First-principles data

Hf4In5Al (space group P4/m) by r²SCAN+rVV10 -> E_f -0.29 eV per atom
Pr4C2Br5 (space group C2/m) by r²SCAN+rVV10 -> E_f -1.60 eV per atom
Sr3Bi4 (space group Cmcm) by DFT (r2SCAN) -> E_f -0.86 eV per atom
MgCdSn2(SO4)6 (space group R3) by r²SCANh -> E_f -1.62 eV per atom
Ti2NbSn (space group Cmcm) by DFT (r2SCAN) -> E_f -0.36 eV per atom
Na2NbI6 (space group P321) by r²SCAN+rVV10 -> E_f -0.92 eV per atom
Sr16Mn7HfMo8O48 (space group P-1) by r²SCAN+U -> E_f -2.71 eV per atom
W8Cr (space group I4/mmm) by DFT (PBEsol) -> E_f 0.04 eV per atom
WO2ClF (space group Cc) by r²SCAN+D4 -> E_f -2.21 eV per atom
emplectite (BiCuS2) by r²SCAN+rVV10 -> E_f -0.37 eV per atom [measured: formation enthalpy = -138.2 kJ/mol, or -0.3581 eV/atom (298 K, EMF)]
FeIr8 (space group I4/mmm) by DFT (r2SCAN) -> E_f -0.03 eV per atom
Ba3PtGa2 (space group C2/c) by DFT (r2SCAN) -> E_f -0.63 eV per atom
Ti2Mo4Si5 (space group Ibam) by DFT (r2SCAN) -> E_f -0.57 eV per atom
Hf12Zn12N4Cl (space group R3m), spin-restricted by DFT (r2SCAN) -> E_f -0.76 eV per atom
Rb3Au3I8 (space group C2/c) by r²SCAN+rVV10 -> E_f -0.79 eV per atom
Ba7ZnTa16O48 (space group Cm) by B3LYP -> E_f -3.24 eV per atom